Q: What does r2SCAN give for Rb$_{3}$Sr$_{2}$RhO$_{6}$ in C2/m, monoclinic?
A: The VB effective density of states at room temperature is 7.9e+20 per cm³, the VB1–VB2 splitting in the spin channel of the VBM is 0.82 eV and the magnitude of the VBM offset between spin channels is 0.36 eV.

Task: estimate the r2SCAN+U result for RbNaUBr$_{6}$ in P-31c, trigonal.
Answer: VB effective density of states at room temperature 1.2e+21 per cm³, VB1–VB2 splitting in the spin channel of the VBM 0.00 eV and magnitude of the VBM offset between spin channels 0.87 eV